Within r²SCAN, the (011) surface plane of LaP₇ [P2₁/c] (a half-occupied layer of P termination above 2 P and LaP₂, from the bulk band edges) is found to have a conduction band minimum below the vacuum level of 4.41 eV.